Calculated properties

Formula & System & Functional & Remark & d_min(Cl_molecule–W_surface) [Å] & d_min(Al_molecule–W_surface) [Å] & Vertical distance of the precursor's Al above the undisturbed layer's highest heavy atom [Å] & q_Bader of the adsorbed molecule [e] \\
\hline
W (110), bare & AlCl3 adsorbed on a full inhibitor layer of butanethiol (bound by BuSH → C4H9* + S* + ½ H2; 2.7 per nm²), supercell area of 1.48 nm² & r2SCAN+rVV10 & the inhibitors move aside, over an unknown barrier & 2.60 & 2.68 & -2.2 & -0.32 \\